Computed values

1. monoclinic Mg$_{3}$HfZrTiN$_{6}$ (C2, #5): PBEsol longitudinal wave speed c$_{L}$ in a polycrystal 7.933 km s⁻¹, speed of sound (shear waves, polycrystal) 4.819 km s⁻¹, Θ$_{D}$ (elastic) 718.9 K
2. hexagonal niobium aluminum tin carbide (Nb$_{4}$AlSnC$_{2}$) (P-6m2, #187): optB88-vdW (remark: doubtful: it includes the strain energy of another functional's geometry) formation energy from the elements -0.46 eV per atom
3. rhombohedral barium nickel oxide (Ba$_{3}$NiO$_{4}$) (R-3c, #167), under uniaxial strain of +2.4% in the [11-20] direction, other dimensions fixed: HSEsol maximum spin magnetic moment on a single atom 1.486 Bohr magnetons, strain energy 4.611 meV/atom, uniaxial stress (+ tensile, − compressive) 3.282 GPa
4. tetragonal AlB$_{2}$N$_{2}$P (I-4m2, #119): DD-RSH-CAM calculated bandgap energy 2.30 eV
5. tetragonal sodium magnesium aluminum selenide (NaMg$_{2}$AlSe$_{4}$) (I-42m, #121): PBEsol average electron effective mass 0.20 m_e
6. rhombohedral lithium hydride (LiH) (R3m, #160), -1.5% (0001) biaxial strain: LDA strain energy 2.104 meV/atom, average of the two in-plane principal stresses (tension taken as positive) -1.930 GPa
7. rhombohedral magnesium hafnium titanium oxide (Mg$_{2}$HfTiO$_{6}$) (R3, #146): PBEsol+DMFT largest long-lived d-shell local moment in the paramagnetic state 0.000 Bohr magnetons, largest unscreened (instantaneous) d-shell local moment 1.159 Bohr magnetons
8. trigonal indium gallium antimonide (InGa$_{5}$Sb$_{6}$) (P3m1, #156), -3% (10-10) biaxial strain: PBEsol average volume per atom 28.4 A^3/atom
9. Mg4LiAg2 (R-3m): SevenNet-0 (machine-learned potential) Hill shear modulus 12.16 GPa, Hill-averaged Young's modulus 32.95 GPa, elastic stiffness constant C$_{11}$ 58.03 GPa, elastic stiffness constant C$_{12}$ 33.09 GPa, elastic stiffness constant C$_{13}$ 24.88 GPa, elastic stiffness constant C$_{33}$ 60.21 GPa
10. orthorhombic intermetallic CoAg$_{5}$ (Cmmm, #65): PBEsol (remark: not the ground state; without LO-TO splitting) highest phonon wavenumber at q = 0 (without LO–TO splitting) 191 cm-1
11. cubic intermetallic Pd$_{6}$InSn (Fm-3m, #225): HSE06 calculated bandgap energy 0.00 eV
12. orthorhombic silver bismuth antimonide (Ag$_{6}$BiSb) (Pmm2, #25): HSE06 average volume per atom 20.2 A^3/atom
13. Ga7N3As4 (R3): LDA average electron effective mass 0.04 m_e
14. MgZrCo4 (F-43m): PBEsol+SOC density of states within about 0.2 eV of the Fermi energy 1.280 states/eV per atom, maximum spin magnetic moment on a single atom 1.028 Bohr magnetons, magnitude of the largest atomic orbital magnetic moment 0.073 Bohr magnetons
15. hexagonal Fe$_{3}$Sn, [1-100] axis strained uniaxially by +1%: PET-OMat-S (machine-learned potential) lowest zone-center optical phonon frequency (negative if imaginary) 106.7 cm-1
16. infinite-layer SrCuO$_{2}$, -1.6% (001) biaxial strain: LDA average volume per atom 12.2 A^3/atom